Crystal & Case & Theory & Remark & Result \\
\hline
ScF3(100), fivefold site & reaction Sc* + 3 F* + 2 HI(g) → Sc vacancy + ScFI2(g) + 2 HF(g) at a top Sc atom (originally bonded to 5 F), 1.62 nm² supercell & HSE06-D3(BJ)//r²SCAN+rVV10 & r2SCAN+rVV10 missed its lab check on which materials etch; includes a rearrangement of the surface; the vacancy's form may be peculiar to r2SCAN+rVV10 & overall reaction energy, normalised to the number of atoms removed 6.04 eV \\
scission of the Si-N bond of Si(NHSiH3)3-NH2 (a Si3N4 model cluster) by NH2O⁻ in aqueous solution & 3 additional explicit water molecules, 1 M etchant, associative mechanism & ωB97M-V/SMD//B3LYP-D4 & this method missed its lab check & Gibbs free energy of the third intermediate (adduct) relative to the separated reactants at 25 °C 25.3 kJ/mol; Gibbs free energy of the fourth transition state (Si-N bond cleavage) relative to the separated reactants at 25 °C 26.3 kJ/mol \\
Pd at the coincidence interface of Mo(110) with N-terminated TiN(111) & one solute atom per 0.98 nm², matched at 14:13 surface cells, rotated by 0.8°, TiN strained by 0.2% and -2.7% & r2SCAN & not checked against measurements; an idealized interface, with no sites tried inside the TiN; the fracture surfaces are metastable & solute segregation energy to the free TiN fracture surface relative to a substitutional site in bulk Mo (negative if bound) -0.01 eV \\
Pt(111) clean surface & reaction AlCl3 → AlCl2* + Cl* (dissociative adsorption), 1.07 nm² supercell & r²SCAN+rVV10 & this method missed its lab check on barriers; its electronic state is in doubt & activation energy from the adsorbed state 0.36 eV; E_TS relative to separated reactants -1.76 eV; activation energy for the back reaction 0.17 eV \\
NH3/Ru(10-15) precovered with p-cymene at a density of 0.6 nm⁻² & 1.69 nm² cell, cymene: p-cymene & r²SCAN+rVV10//rev-vdW-DF2 & the same calculation in rev-vdW-DF2 missed its lab check on clean surfaces; the search may have missed a lower arrangement of the layer; the clean surface's cell may differ in width & shift in adsorption energy vs. the clean surface (positive if weaker) 0.16 eV \\
a-InGaO (In:Ga = 3:1) & In atom (bonded to 5 O; 3.37 Å from the defect) at interstitial H (charge +1; as a hydroxyl; nearest metals Ga at 2.4 Å, In at 2.6 Å, In at 2.7 Å, In at 2.8 Å and In at 3.1 Å) & r2SCAN & not checked against measurements; a learned potential made the glass; without the cell's charged background, about 0.2 eV higher per unit of positive charge; with the core hole its sign may differ & initial-state contribution to the In 1s binding energy shift from the average over In atoms in the defect-free film 0.45 eV; initial-state In 1s core-level binding energy shift relative to the same atom in the defect-free structure 0.07 eV \\
short-circuited metal-ferroelectric-metal capacitor of P4mm KNbO3(001) with SrO-terminated SrMoO3(001) as the metal & 17 cation planes thick, ending in NbO2, cubic perovskite SrMoO3 strained to fit the film, started as one domain, polarity named as it started, at the interface that the polarization points toward & r²SCAN+rVV10 & not checked against measurements; the film split into two opposed domains, so its polarization and field are only means & vertical distance between the outermost film cations and the electrode's surface plane 2.06 Å; buckling of the first electrode layer 0.03 Å; total Bader charge in the interface-side half of the electrode slab 1.28 e/nm²; mean Bader charge q_Bader of the film's outermost O -1.30 e; maximum protrusion of film oxygen beyond the film's outermost cations 0.19 Å \\
neutral W–O bond hydrolysis in WO2(OH)–OWO2OH (WO3 cluster model) in water & microsolvated with 1 extra H2O, in neat H2O, hydrolysis mechanism & r²SCAN-D4/SMD//B3LYP-D4 & this method missed its lab check; the metal has fewer neighbors than in many solids, so may react far more easily than its film; the metal may hold too few waters; ωB97M-V's barriers on metals are below measured ones; forms with a further bridge, which can be much lower, were left out & maximum Gibbs energy rise from the reactants or any minimum to a later transition state at 25 °C 32.7 kJ/mol; log10 of the Eyring rate constant per bond (s⁻¹) in pure water at 25 °C 7.1 \\
ZrO2 in the tetragonal P42/nmc structure with Al replacing 3.12% of the cations and H replacing 1.56% of the anions & stress-free, Zr31AlO63H SQS supercell, one configuration & HSE06 & the same calculation in r2SCAN+rVV10 missed its lab check & mean static dielectric constant at fixed strain 47.5; smallest principal component of the clamped static dielectric tensor 18.6; intermediate principal static dielectric constant (strain-clamped) 60.1; maximum principal value of the clamped static dielectric tensor (constant strain) 63.9 \\
cubic SiC (3C, F-43m) with 3.12% of the carbon atoms replaced by vanadium (1.5×10²¹ cm⁻³) & neutral dopants in a periodic supercell, lattice constants fixed at the undoped r2SCAN values, 3m site symmetry, without SOC & LAK on r²SCAN geometries & not checked against measurements; the valence band edge is ill-defined & calculated average energy of the second-lowest majority-spin V d gap state above the VB edge 1.44 eV; calculated bottom of the second-lowest majority-spin V d level in the gap (above the valence band edge) 1.15 eV; calculated top of the second-lowest majority-spin V d level in the gap (above the valence band edge) 1.60 eV; occupation of the second-lowest majority-spin V d level in the band gap 100 %; share on V of the second-lowest majority-spin V d level in the gap 63 % \\
reaction Ni(CH2CHCH2)2(g) → Ni(s) + 2 C2H2(g) + 2 CH3(g) & - & rev-vdW-DF2 & this method missed its lab check, putting depositions too far uphill & reaction energy (electronic) 6.62 eV; Gibbs free energy of reaction at 200 °C and 1 bar partial pressure of each gas 3.91 eV; Gibbs free energy of reaction at 300 °C and 1 bar partial pressure of each gas 3.42 eV; Gibbs free energy of reaction at 400 °C and 1 bar partial pressure of each gas 2.93 eV \\
clean MgO(100) & ordered monolayer of the carboxylic acid C7H6O2 (R-COOH → RCOO* + H*, R = phenyl, H* on a surface anion) & rev-vdW-DF2 & not checked against measurements; a small difference, which magnifies errors & ΔE_rxn per additional molecule for a coverage change from 3.25 to 3.79 nm⁻² (exothermic if negative) -2.4 eV; ΔE_rxn per additional molecule for a coverage change from 3.79 to 4.55 nm⁻² (exothermic if negative) -1.4 eV \\